Computed values

Formula	Case	Method	Remark	Change in adsorption energy from the clean surface (positive if weaker) [eV]
HCO adsorbed on Ru(10-15) precovered with 1.8 (Cp) per nm²	1.69 nm² cell	optB88-vdW//rev-vdW-DF2	the same calculation in rev-vdW-DF2 missed its lab check on clean surfaces; the clean surface's cell may differ in width	0.07
SiHCl3 adsorbed on Si-terminated C54-TiSi2(111) precovered with 5.9 I per nm²	1.36 nm² cell	r2SCAN+rVV10//rev-vdW-DF2	the same calculation in rev-vdW-DF2 missed its lab check on clean surfaces; a pose with a barely broken bond is lower; an adsorbed state may be short-lived; the layer has a lower arrangement that the search missed	0.03
SiH3SiHSiH3 adsorbed on Si-terminated tetragonal MoSi2(112) precovered with 3.6 (Cp) per nm²	1.65 nm² cell	optB88-vdW//rev-vdW-DF2	the same calculation in rev-vdW-DF2 missed its lab check on clean surfaces; the layer rearranges into a higher form than its reference, and a lower one may exist; the search may have missed a lower arrangement of the layer; the clean surface's cell may differ in width	1.27
NH2NH adsorbed on Rh(111) precovered with 1.9 (MeCp) per nm²	1.57 nm² cell	rev-vdW-DF2	this method missed its lab check on clean surfaces; the clean surface's cell may differ in width	0.38
Mo(acetylacetonato)3 on (110)-oriented Mo with predeposited Si at an areal density of 11.4 atoms/nm²	1.75 nm² cell, acac: acetylacetonate	rev-vdW-DF2	this method missed its lab check on clean surfaces; it binds differently on the clean surface	5.17
Al(C2H5)3 adsorbed on Al-terminated θ-CuAl2(001) precovered with 2.2 Me-amd per nm²	1.83 nm² cell, Me-amd: N,N'-dimethylacetamidinate	r2SCAN+rVV10//rev-vdW-DF2	the same calculation in rev-vdW-DF2 missed its lab check on clean surfaces; the surface itself rearranges; the layer has a lower arrangement that the search missed; the clean surface's cell may differ in width	0.07
SiCl adsorbed on Si-terminated Mo3Si(110) precovered with 14.8 Si per nm²	1.35 nm² cell	rev-vdW-DF2	this method missed its lab check on clean surfaces; the layer has a lower arrangement that the search missed; the clean surface was searched harder than the layer	0.58
SiH2Cl2 adsorbed on Co/Si-terminated CoSi(100) precovered with 13.7 Si per nm²	1.17 nm² cell	optB88-vdW//rev-vdW-DF2	the same calculation in rev-vdW-DF2 missed its lab check on clean surfaces; an adsorbed state may be short-lived; it may split as it lands; it binds differently on the clean surface	1.10
single H atom adsorbed on Ir(111) with 2.5 preadsorbed hexafluoroacetylacetonate ligands per nm²	1.61 nm² cell, hfac: hexafluoroacetylacetonate	r2SCAN+rVV10//rev-vdW-DF2	the same calculation in rev-vdW-DF2 missed its lab check on clean surfaces; the clean surface's cell may differ in width	0.04
Ni(CO)$_4$(ads) on (Al,Ni)-terminated NiAl(110) (Ni precoverage = 22.4 atoms/nm²)	periodic surface cell of 0.94 square nanometres	RPBE//rev-vdW-DF2	the same calculation in rev-vdW-DF2 missed its lab check on clean surfaces; the surface itself rearranges; an adsorbed state may be short-lived; it may split as it lands	-1.11
SiH$_3$CH$_3$ adsorbed on silicon-terminated NbSi$_2$(10$\bar{1}$2) after deposition of 13.7 at./nm² of silicon	periodic surface cell of 1.53 square nanometres	rev-vdW-DF2	this method missed its lab check on clean surfaces; the layer has a lower arrangement that the search missed; it binds differently on the clean surface	0.48
SiH$_2$I adsorbed at 13.4 Si nm⁻² precoverage on the Ni-terminated δ-Ni$_2$Si(100) surface (axes b<a<c)	periodic surface cell of 1.05 square nanometres	r2SCAN+rVV10//rev-vdW-DF2	the same calculation in rev-vdW-DF2 missed its lab check on clean surfaces; the surface itself rearranges; a pose with a barely broken bond is lower; an adsorbed state may be short-lived	1.21